Q: What does GGA-PBEsol give for P_Si (next to 4 Ge) in Si2CGe (Pmm2, no. 25) (doped with 12.5% phosphorus)?
A: The density of states within about 0.4 eV of the Fermi energy is 0.211 states/eV per atom.